At the r2SCAN-D4//ωB97X-D3(BJ) level, the gas-phase ion-pair formation e⁻ + GeMe3(StBu) → GeMe2(StBu)⁺ + CH3⁻ + e⁻ (remark: not checked against measurements) shows a thermochemical onset at 0 K of 9.16 eV. According to r2SCAN-D4//ωB97X-D3(BJ), the reaction InF2Br(g) + e⁻ → InFBr(g) + F⁻(g) (remark: not checked against measurements) has a thermochemical onset at 0 K of 1.06 eV. At the B2GP-PLYP-D3(BJ)//ωB97X-D3(BJ) level, the gas-phase dissociative ionization e⁻ + PO2Br → POBr⁺ + O + 2 e⁻ (remark: not checked against measurements) shows a thermochemical onset at 0 K of 15.44 eV. At the PBE0-D3(BJ)//ωB97X-D3(BJ) level, the gas-phase dissociative electron attachment e⁻ + NbO(OMe)2 → Nb(OMe)2⁻ + O (remark: not checked against measurements) shows a thermochemical onset at 0 K of 6.66 eV. According to PBE0-D3(BJ)//ωB97X-D3(BJ), the gas-phase dissociative ionization e⁻ + SiF2(NEtMe) → SiF2⁺ + NEtMe + 2 e⁻ (remark: not checked against measurements) has a thermochemical onset at 0 K of 12.70 eV. At the PBE0-D3(BJ)//ωB97X-D3(BJ) level, the gas-phase dissociative electron attachment e⁻ + SiF3(OiPr) → SiF2(OiPr)⁻ + F (remark: not checked against measurements) shows a thermochemical onset at 0 K of 4.85 eV. At the B2GP-PLYP-D3(BJ)//ωB97X-D3(BJ) level, the gas-phase ion-pair formation e⁻ + Si(OMe)3(OCH2CF3) → Si(OMe)3⁺ + OCH2CF3⁻ + e⁻ (remark: not checked against measurements) shows a thermochemical onset at 0 K of 8.92 eV. According to ωB97M-V//ωB97X-D3(BJ), the gas-phase dissociative ionization e⁻ + GeEt4 → GeEt3⁺ + C2H5 + 2 e⁻ (remark: not checked against measurements) has a thermochemical onset at 0 K of 9.29 eV. At the B2GP-PLYP-D3(BJ)//ωB97X-D3(BJ) level, the Cl⁻ + TeCl2⁺ ion-pair channel of gas-phase TeCl3 under electron impact (remark: not checked against measurements) shows a thermochemical onset at 0 K of 6.82 eV. At the B2GP-PLYP-D3(BJ)//ωB97X-D3(BJ) level, the Cl⁻ + MoClBr⁺ ion-pair channel of gas-phase MoCl2Br under electron impact (remark: not checked against measurements) shows a thermochemical onset at 0 K of 8.91 eV. At the r2SCAN-D4//ωB97X-D3(BJ) level, the gas-phase dissociative electron attachment e⁻ + ZnMe(NEtMe) → Zn(NEtMe) + CH3⁻ (remark: not checked against measurements) shows a thermochemical onset at 0 K of 3.18 eV. According to CCSD(T)//ωB97X-D3(BJ), the gas-phase dissociative ionization e⁻ + SiMe(NCO) → SiMe⁺ + NCO + 2 e⁻ (remark: not checked against measurements) has a thermochemical onset at 0 K of 11.83 eV.